First-principles data

Compound  Space group  Case  Method  Lowest optical phonon at the zone centre (negative if imaginary) [cm⁻¹]
TaTi<sub>3</sub>Si<sub>4</sub>  #6  -  PET-OMAD-S (machine-learned potential)  137.5
WC-type tungsten mononitride  -  at 4 GPa  PET-MAD-S 1.6 (machine-learned potential)  414.4
hexagonal niobium diboride  -  +1% uniaxial strain along [0001]  r2SCAN meta-GGA  419.2
Sc3Ta3Cd2  P-4m2  -  PET-OMat-S (machine-learned potential)  80.13
RuNiAl2  P4/mmm  +2% biaxial strain in the (001) plane  DFT (PBEsol)  155.6
beta-lithium aluminide  -  -1% biaxial strain in the (111) plane  DFT (PBE)  275.3
nickel(II) bromide (NiBr<sub>2</sub>)  #166  +0.8% biaxial strain in the (0001) plane  CHGNet 0.3.0+D3(BJ) (machine-learned potential)  48.34
HfNiGe  #216  +2% biaxial strain in the (001) plane  DFT (PBE)  173.8